Calculated properties

amorphous In-Ga-Zn oxide (In:Ga:Zn = 1:2:1), O atom (neighbours Ga at 1.80 Å (which has 4 O), Zn at 1.96 Å (4 O), In at 2.13 Å (5 O); 3.04 Å from the defect) at interstitial H (charge -1; as H on metal; nearest metals In at 1.7 Å, Ga at 2.5 Å, Ga at 3.1 Å, Ga at 3.1 Å and In at 3.2 Å)
functional: HSE06 ΔSCF on r2SCAN geometries
remark: not checked against measurements; a learned potential made the glass; usually not the lowest form at this charge; without the cell's charged background, about 0.2 eV higher per unit of positive charge
core-level O 1s binding-energy shift (relative to its element's mean in the defect-free film): -0.37 eV

HfO2 (Pca21), La on Hf's site, charge +1, spin 1, about C1 symmetry, nucleus: O with 3 Hf at 2.13 to 2.24 Å and 1 O at 2.29 Å, with the most spin
functional: r2SCAN on HSE06 geometries
remark: a lower, rearranged state exists; the defect's images may have set the spin's place; the electron may be partly the host's own
quadrupole coupling eQVzz/h of ¹⁷O: -7.71 MHz
net spin on the atom (in its Voronoi cell): 0.521 electrons

atomic Cl adsorbed on Ru/Si-terminated CsCl-type RuSi(110) precovered with 6.2 CO per nm², in-plane cell area 0.97 nm²
functional: rev-vdW-DF2
remark: the surface itself rearranges
net Bader charge on the adsorbate: -0.71 e
work function change on adsorption: 0.13 eV
highest harmonic wavenumber of the adsorbate: 304 cm-1

uncharged aqueous species [Sn(C₃H₂O₄)₂(H₂O)₂], octahedral, singlet, ligand bound by 4 carboxyl O; ligand, in any protonation state: malonate
functional: B3LYP-D4/C-PCM with no outer waters
O-H bond length of the most positive H: 0.976 Å
zero-point energy: 420.7 kJ/mol
coordination number of Sn: 6

baddeleyite (ZrO₂), complex formed by a nitrogen dopant on an oxygen site and a chlorine dopant on an oxygen site, charge -1, spin 1/2, on the O site with 4 Zr at a mean 2.21 Å and the O site with 3 Zr at a mean 2.09 Å, about C1 symmetry, nucleus: Zr with 7 O at 2.06 to 2.30 Å, 5.56 Å from the atom with the most spin
functional: r2SCAN on HSE06 geometries
remark: hardly checked against measurements for such a metal; the orbital term is left out, and may be large; the isotropic part lacks core polarization; in a test radical the isotropic part was over 25% off the all-electron value
axial ⁹¹Zr hyperfine coupling b (A∥ = a + 2b): 0.35 MHz

missing O atom with H added, near the boundary of amorphous HfO₂ on amorphous InGaZnO₄, at a depth of 2.0 Å in amorphous InGaZnO₄ from interface 2
functional: r2SCAN
remark: one site in one model; the passivant doesn't stay bonded at the defect; its depth differs with its charge; this method missed its lab check
O-H bond length (charge state +3): 0.973 Å
harmonic O-H stretch wavenumber (charge state +3): 3637 cm-1
anharmonic O-H stretch wavenumber (charge state +3): 3452 cm-1
harmonic O-D stretch wavenumber (charge state +3): 2647 cm-1
anharmonic O-D stretch wavenumber (charge state +3): 2549 cm-1

interstitial Ga in amorphous WSi₂, seeded in the largest open-volume sites and relaxed, site-averaged
functional: r2SCAN
remark: a learned potential made the glass
Bader charge of Ga (at the easiest hop's saddle): 0.20 e
Bader volume of Ga (at the easiest hop's saddle): 13.8 Å³
magnetic moment of Ga (at the easiest hop's saddle): 0 μB
distance from Ga to its nearest atom (at the easiest hop's saddle): 2.43 Å

GaMe3 adsorbed on bare tetragonal W2N(001), of the β-Mo2N type, undissociated, 0.68 molecules/nm²
functional: rev-vdW-DF2
remark: the same calculation in r2SCAN+rVV10 missed its lab check; the surface is metastable, as it has a lower form; at best metastable, as a reacted form is lower in r2SCAN+rVV10
adsorption energy (negative if bound): -1.15 eV

oxygen monovacancy in the near-interface region of HfO₂/SiO₂ on (001) Si₀.₇₅Ge₀.₂₅ under Si-matched in-plane strain, 0.7 Å into the amorphous SiO2 from interface 1, the upper (001) face of Si0.75Ge0.25 against SiO2, total charge 0, reaction: Si-Si + H2O → Si-OH + H-Si
functional: RPBE + transition-state theory with a kT/h prefactor
remark: one path at one site in one model; not checked against measurements
log10 of the zero-point-corrected forward rate per second (at 125 °C): 7.2
log10 of the zero-point-corrected forward rate per second (at 400 °C): 9.8
log10 of the zero-point-corrected reverse rate per second (at 125 °C): -11.2
log10 of the zero-point-corrected reverse rate per second (at 400 °C): -1.1

amorphous Ga-Zn mixed oxide with a molar Ga-to-Zn ratio of 1:2, O atom (neighbours Ga at 1.88 Å (which has 4 O), Zn at 1.90 Å (3 O), Zn at 1.94 Å (4 O), Zn at 2.31 Å (5 O); 2.48 Å from the defect) at an O vacancy holding one H (charge +1; as H on metal; the missing O was bonded to 1 Ga and 2 Zn; nearest metals Ga at 1.7 Å, Zn at 2.0 Å, Zn at 2.1 Å, Ga at 3.0 Å and Zn at 3.4 Å)
functional: r2SCAN
remark: not checked against measurements; a learned potential made the glass; without the cell's charged background, about 0.2 eV higher per unit of positive charge; with the core hole its sign may differ
initial-state O 1s binding-energy shift (relative to its element's mean in the defect-free film): 0.38 eV
initial-state O 1s binding-energy shift (relative to the same atom without the defect): 0.61 eV

α-Al2O3 (R-3c), Hf on Al's site next to Zr on Al's site, charge +1, spin 1/2, about C3 symmetry, nucleus: Hf with 6 O at 2.00 to 2.13 Å, part of the defect, 2.75 Å from the atom with the most spin
functional: PBEsol on HSE06 geometries
remark: hardly checked against measurements for such a metal; the orbital term is left out, and may be large; the isotropic part lacks core polarization
isotropic ¹⁷⁷Hf hyperfine coupling a: 17.0 MHz
axial ¹⁷⁷Hf hyperfine coupling b (A∥ = a + 2b): 6.08 MHz

an O dangling bond (backed by one Si) with added H near the interface of amorphous SiO2 on monolayer MoS2, 2.4 Å into the amorphous SiO2 from interface 2
functional: r2SCAN+rVV10
remark: one site in one model; a lower structure may be missing; the same calculation in HSE06 missed its lab check
binding energy (positive if bound) relative to a free H atom (charge 0 before and after): 5.44 eV
binding energy (positive if bound) relative to a free H atom (Fermi level at the VBM of monolayer MoS2): 5.44 eV
binding energy (positive if bound) relative to a free H atom (Fermi level at mid-gap of monolayer MoS2): 4.81 eV
binding energy (positive if bound) relative to a free H atom (Fermi level at the CBM of monolayer MoS2): 3.94 eV

amorphous SiO2 with 4.1 OH per nm², surface O atom (bonded to Si, and to Mo of the adsorbate; level with the adsorbate-free surface's top heavy atom) beside the adsorbed product of the step O-H* + O-MoCl4* → (O)2MoCl3* + HCl (earlier: MoCl5 binds at O-H and loses Cl as HCl), coverage 0.69 per nm²
functional: r2SCAN+rVV10
remark: one small patch, and a learned potential made the glass; the surface is metastable, as it has a lower form; the product may have lower forms
bond length O-Si: 1.67 Å
bond length O-Mo (to the adsorbate): 1.78 Å

Ru (Fm-3m, No. 225), shear plane (001), shear direction [100], remaining stresses zero
functional: r2SCAN
remark: past the first instability in r2SCAN
true shear stress (at 22.8% shear strain): 38.3 GPa
true shear stress (at 23.6% shear strain): 37.5 GPa
true shear stress (at 24.5% shear strain): 36.3 GPa

amorphous In-Ga mixed oxide with a molar In-to-Ga ratio of 3:1, O atom (bonded to 2 In and 1 Ga; 2.64 Å from the defect) at an O vacancy holding two H (charge +2; as one H on metal and a hydroxyl; the missing O was bonded to 3 In and 1 Ga; nearest metals Ga at 2.0 Å, In at 2.1 Å, In at 2.2 Å, In at 2.4 Å and In at 3.6 Å)
functional: r2SCAN
remark: not checked against measurements; a learned potential made the glass; without the cell's charged background, about 0.2 eV higher per unit of positive charge; with the core hole its sign may differ
initial-state O 1s binding-energy shift (relative to its element's mean in the defect-free film): -0.11 eV
initial-state O 1s binding-energy shift (relative to the same atom without the defect): 0.34 eV

Ti₅Si₃ (P6₃/mcm, No. 193), calcium dopant on a silicon site
functional: RPBE on r2SCAN geometries
remark: not checked against measurements
solution energy (against bulk Ca and bulk Si): 6.03 eV

O interstitial (O_i) near the interface, o-HfO₂(100) on a-SiO₂, 1.2 Å into the amorphous SiO2 from interface 1, bonded to 2 O at charge +2, bonded to 1 Hf + 1 Si at charge -2, Fermi level at the VBM of orthorhombic HfO2, against O2 molecules
functional: HISS
remark: one site in one model; includes a wider rearrangement of the stack; the defect moves or rebonds away from this site; its depth differs with its charge; not checked against measurements
formation energy (charge +2): -2.61 eV
formation energy (charge +1): -1.39 eV

fluorinated m-HfO₂(-111) with 18.3 F/nm², reaction Hf* + 4 F* + 4 Hhfac(g) → Hf vacancy + Hf(hfac)4(g) + 4 HF(g) at a top Hf atom (originally bonded to 6 F; already out on the surface, 6.3 Å from its lattice site), on a reconstructed surface, cell area 1.31 nm²
functional: rev-vdW-DF2//r2SCAN+rVV10
remark: r2SCAN+rVV10 missed its lab check on which materials etch; the surface has many rebuilt forms, and lower ones may exist; the surface is metastable, as it has a lower form
overall reaction energy per atom removed: 1.72 eV

gas-phase dissociative ionization e⁻ + Pt(CO)2(PMe3) → Pt(CO)2⁺ + PMe3 + 2 e⁻
functional: r2SCAN-D4//ωB97X-D3(BJ)
remark: not checked against measurements
thermochemical threshold energy at 0 K: 10.89 eV

SrF₂ (111), reaction Sr* + 2 F* + SiBr4(g) → Sr vacancy + SrFBr(g) + SiFBr3(g) at a top Sr atom (originally bonded to 7 F), surface area of 1.29 nm² per cell
functional: RPBE//r2SCAN+rVV10
remark: r2SCAN+rVV10 missed its lab check on which materials etch
overall reaction energy per atom removed: 4.22 eV

pristine (110) surface of rutile GeO₂, ordered monolayer of the amine C12H27N (R-NH2 → RNH2*, R = dodecyl)
functional: optB88-vdW on rev-vdW-DF2 geometries
remark: not checked against measurements; sensitive to the slab's thickness; a small difference, which magnifies errors; at one density or more, not every molecule is bonded to the surface
reaction energy per added molecule (on going from 3.74 to 4.20 per nm², negative if favourable): -1.9 eV

amorphous Ga-Zn mixed oxide with a molar Ga-to-Zn ratio of 1:1, H atom (of a hydroxyl; nearest O at 1.003 and 1.73 Å; its O has Ga at 1.88 Å (which has 4 O), Ga at 1.90 Å (4 O)) at interstitial H (charge +1; as a hydroxyl; nearest metals Ga at 2.4 Å, Ga at 2.5 Å, Zn at 2.8 Å, Zn at 2.8 Å and Ga at 3.0 Å)
functional: LAK on r2SCAN geometries
remark: such values missed their lab check, which had only other elements; a learned potential made the glass
quadrupole coupling C_Q of ²H: 0.187 MHz
field-gradient asymmetry η: 0.14

zinc-blende ZnSe (F-43m), In on Zn's site next to interstitial H, charge 0, atom: In with 1 H at 1.81 Å and 4 Se at 2.63 to 2.84 Å, part of the defect
functional: r2SCAN
Bader charge of In (ground state): 1.17 e

amorphous 2:1:3 indium-gallium-zinc oxide, O vacancy with one H 2.9 Å away (charge 0; as H on metal; the missing O was bonded to 3 In; the metals nearest to the vacant site are In at 2.1 Å, In at 2.5 Å, In at 2.6 Å, Ga at 2.7 Å and Ga at 3.1 Å)
functional: r2SCAN
remark: not checked against measurements; a learned potential made the glass; the structure isn't a minimum in HSE06; it may ionize in a larger cell; this form is never the stable one in HSE06
standard deviation of the whole ESR pattern from In, Ga and H hyperfine splittings: 472.1 mT
standard deviation of the whole ESR pattern from In, Ga and H hyperfine splittings (without the nucleus that adds most): 29.7 mT
participation ratio of the spin (as a share of a cell of about 160 atoms): 0.042

gas-phase ligand exchange MoOF₄ + (CH₃)₃CNH₂ → MoO((CH₃)₃CNH)F₃ + HF
functional: transition-state theory with Eckart tunneling on ωB97M-V//ωB97X-D3(BJ)
remark: this method missed its lab check on rates
log10 of the reaction probability per collision (100 °C, high-pressure limit): -9.0
log10 of the reaction probability per collision (200 °C, high-pressure limit): -8.3
log10 of the reaction probability per collision (300 °C, high-pressure limit): -7.9
log10 of the reaction probability per collision (400 °C, high-pressure limit): -7.5

a-SiBCN containing 8 at.% H (Si₂₈B₂₄N₅₄C₈H₁₀ cell), reaction B-C + CH3OH → B-OCH3 + H-C of one molecule with one B-C bond, single bond of length 1.64 Å chosen for a low saddle-point energy, nearest neighbours 1 N and 2 C for the attacked B, 2 B and 2 Si for the leaving C, angles to the bond at the latter 91°, 117° and 121°
functional: r2SCAN on r2SCAN+rVV10 geometries
remark: the same calculation in r2SCAN+rVV10 missed its lab check on reaction energies; the glass is a bond-switching model; this glass's gap and easiest reactions may be those of defects; the molecule splits at another bond first
reaction energy (from the free gas and the empty glass, negative if favourable): -1.64 eV

(2×2) adatom and rest-atom reconstruction of bare Si(111), S atom (in C2H5S; bonded to C, and to Si of the surface) of reacted EtSH (split into C2H5S (on Si) and H (on Si)), adsorbed at a surface density of 0.65 × 10¹⁴ per cm²
functional: r2SCAN ΔSCF on r2SCAN+rVV10 geometries
remark: its lab check passed, but had no case like this; the real surface's full reconstruction is left out; other products may be lower
core-level S 2p3/2 binding energy (from the vacuum level of the adsorbate-free surface, calibrated to one measured line): 166.76 eV

an As vacancy near the interface of Al2O3 on As-terminated GaAs(001), 9.4 Å into the GaAs from interface 1, the upper As-terminated (001) face of GaAs against Al2O3, at a site bonded to 4 Ga
functional: HSE06
remark: one site in one model; the defect moves or rebonds away from this site; not converged with the cell's size; this method missed its lab check
effective correlation energy U (charge -1): 0.57 eV
effective correlation energy U (charge -2): -0.53 eV

cubic La2O3 (Ia-3), interstitial Pt
functional: G0W0@r2SCAN + r2SCAN relaxation energies
remark: a lower state may be missing; spin-orbit coupling matters here, and is left out; less sure for a partly filled d or f shell; r2SCAN misplaces the host's 4f levels; the host's gap may be too narrow; the guest may have taken a host atom's site; not converged with the cell's size; not checked against measurements
transition level above valence band (0/-2): 3.98 eV

GaN(0001) with 75% of a monolayer of Cl, counted per top Ga atom, one impact of a neutral 25 eV Ar atom, normal incidence, aimed at a point 0.1 Å from the middle of the widest gap between the top atoms, trajectory passing 0.89 Å from Ga 0.1 Å below the top and 0.96 Å from N 0.7 Å below the top, slab at 0 K
functional: r2SCAN molecular dynamics
remark: not checked against measurements; one trajectory, not a mean
kinetic energy of the reflected Ar: 2.54 eV
share of its energy that the reflected Ar keeps: 10.1 %
exit angle of the reflected Ar (from the normal): 13 degrees
scattering angle of the reflected Ar (from its incident direction): 167 degrees

H at the coincidence-site interface formed by joining Cu(111) to Mo(110), one solute atom per 1.11 nm², with Mo strained 0.3% and -1.7% to fit a 10:8 surface-cell match at 5.3° rotation
functional: RPBE
remark: not checked against measurements; an idealized interface, with no sites tried inside the Mo
segregation energy from an interstitial site in bulk Cu (negative if bound) (most stable site): -0.45 eV

amorphous In-Zn mixed oxide with a molar In-to-Zn ratio of 1:3, O atom (bonded to 3 In; to 4 In without the defect; 2.80 Å from the defect) at an O vacancy holding one H (charge +1; as H on metal; the missing O was bonded to 2 In and 2 Zn; nearest metals Zn at 1.9 Å, Zn at 2.2 Å, In at 2.4 Å, In at 2.4 Å and Zn at 3.1 Å)
functional: r2SCAN
remark: such values missed their lab check; a learned potential made the glass
quadrupole coupling C_Q of ¹⁷O: 4.34 MHz
field-gradient asymmetry η: 0.34